DFT results

TASK run on an N dangling bond (backed by three Ga) with added OH near the interface of Si3N4 on the polar faces of GaN, 1.0 Å into the GaN from interface 2, the N face, (000-1), of GaN against Si3N4 (remark: one site in one model; shallow levels aren't counted; a lower structure may be missing; a nearby site is lower; a lower state of another sort isn't counted; its depth differs with its charge) finished: stable charge across the gap of GaN = 0.00 e
hybrid DFT (HSE06) run on a Ga dangling bond (backed by three N) with Zn in place of the Ga near the interface of SiO2 on the polar faces of GaN, 0.6 Å into the GaN from interface 1, the Ga face, (0001), of GaN against SiO2 (remark: one site in one model; shallow levels aren't counted) finished: stable charge across the gap of GaN = 0.00 e
DFT (r2SCAN) run on Ca on Ga's site with added H near the interface of Al2O3 on GaN(0001), Al₂O₃/GaN interface 1, gallium-polar (0001) orientation of the GaN, 3.3 Å into the GaN (remark: one site in one model; shallow levels aren't counted; its depth differs with its charge) finished: stable charge across the gap of GaN = 0.00 e